First-principles data

We ran DFT (r2SCAN) on SnAu₂CaSe₄ [I222] and found that its powder d_eff is 12.7 pm/V, its maximum SHG coefficient d for parallel pump and harmonic polarizations is 17.4 pm/V and its Miller coefficient is 0.053 pm/V.
When ZnCaSrP₂ [Cmc2₁] is calculated with DFT (r2SCAN), the powder d_eff is 15.9 pm/V, the maximum SHG coefficient d for parallel pump and harmonic polarizations is 23.8 pm/V and the Miller coefficient is 0.043 pm/V.
We ran DFT (r2SCAN) on Nb₄BaO₁₁ [P6₃22] and found that its powder d_eff is 0.00 pm/V and its maximum SHG coefficient d for parallel pump and harmonic polarizations is 0.00 pm/V.
We ran DFT (r2SCAN) on PtAgPS₂ [Cmc2₁] and found that its powder d_eff is 93.0 pm/V, its maximum SHG coefficient d for parallel pump and harmonic polarizations is 161 pm/V and its Miller coefficient is 0.042 pm/V.